Calculated properties

Ba2Y2S5 in #11 was studied in r2SCAN meta-GGA, where its mass density equals 4.05 g/cc, its E_hull (compound itself excluded from the hull) equals 98 meV per atom and its atomization energy per atom equals 5.39 eV/atom. Within r²SCAN+U, MnGa3O6 in P-1 is found to have a mass density of 5.58 g/cc and an E_hull (compound itself excluded from the hull) of 15 meV per atom. Within r2SCAN meta-GGA, Ir4Ge3 in P21/m is found to have a mass density of 15.03 g/cc, an E_hull (compound itself excluded from the hull) of 50 meV per atom, an atomization energy per atom of 5.97 eV/atom and a density of states at the Fermi energy of 0.59 per eV per atom. Within r2SCAN meta-GGA, NiMn2S4 in Fd-3m is found to have a mass density of 4.18 g/cc, an E_hull (compound itself excluded from the hull) of 3 meV per atom, an atomization energy per atom of 4.10 eV/atom and a density of states at the Fermi energy of 0.36 per eV per atom. Sr4Sb2O9 in #150 was studied in r2SCAN meta-GGA, where its mass density equals 5.33 g/cc, its E_hull (compound itself excluded from the hull) equals 12 meV per atom and its atomization energy per atom equals 5.05 eV/atom. Within r2SCAN meta-GGA, Mo2SiO5 in #2 is found to have a mass density of 5.58 g/cc, an E_hull (compound itself excluded from the hull) of 111 meV per atom and an atomization energy per atom of 5.98 eV/atom. ZnAl2SiO6 in P21/c was studied in r2SCAN meta-GGA, where its mass density equals 4.01 g/cc, its E_hull (compound itself excluded from the hull) equals 72 meV per atom and its atomization energy per atom equals 5.90 eV/atom. MnRuO3(SO4) in #2 was studied in r²SCAN+U+rVV10, where its mass density equals 4.09 g/cc and its E_hull (compound itself excluded from the hull) equals 72 meV per atom. Mn(NH2)2 in #137 was studied in r²SCAN+rVV10, where its mass density equals 2.39 g/cc, its E_hull (compound itself excluded from the hull) equals 42 meV per atom and its atomization energy per atom equals 3.59 eV/atom. Within r2SCAN meta-GGA, BaTi3Ga5 in #25 is found to have a mass density of 5.79 g/cc, an E_hull (compound itself excluded from the hull) of 63 meV per atom, an atomization energy per atom of 3.85 eV/atom and a density of states at the Fermi energy of 0.54 per eV per atom. Within r²SCAN+rVV10, ordered In0.5Ga0.5Sb2 in #164 is found to have a mass density of 6.95 g/cc, an E_hull (compound itself excluded from the hull) of 165 meV per atom, an atomization energy per atom of 2.78 eV/atom and a density of states at the Fermi energy of 0.52 per eV per atom. NbO(PO4) in P-4m2 was studied in r2SCAN meta-GGA, where its mass density equals 4.04 g/cc, its E_hull (compound itself excluded from the hull) equals 24 meV per atom and its atomization energy per atom equals 6.08 eV/atom.